Simulation summary

PBEsol gives Na2Se5 (#12) an onset of strong absorption (10 per μm) of 0.848 eV, a reflectance at 589 nm of 48.69 %, a refractive index at 589 nm of 3.855, an extinction coefficient at 589 nm of 2.546, a refractive index at 193 nm of 1.505 and an extinction coefficient at 193 nm of 1.427. HSE06+D3 gives Te2O2SeS (#6) (+1% biaxial strain parallel to (001)) a volume of 20.5 Å³/atom. AM05 predicts that cubic perovskite AlBiO3 (Pm-3m) has a calculated smallest direct gap of 1.942 eV. MACE-MPA-0 (machine-learned potential) predicts that Sr2RhCoN (P4/mmm) has a shear modulus (Hill average) of 26.42 GPa, a Young's modulus (Hill average) of 68.52 GPa, an elastic constant C11 of 93.86 GPa, an elastic constant C12 of 6.20 GPa, an elastic constant C13 of 38.24 GPa and an elastic constant C33 of 214.6 GPa.